Calculated properties

Compound; Symmetry; System; Method; Calculated electronic band gap [eV]; measured
CrB-type nickel monoboride; -; at a pressure of 6 GPa; LDA (VWN); 0.00; NiB (Cmcm) at ambient pressure: band gap = 0 eV (metallic, no gap)
beryllium oxide; P42/mnm, tetragonal; shear strain of +0.75% between the [100] and [001] directions; HSE06; 9.10; unstrained BeO (P63mc): band gap = 10.6 eV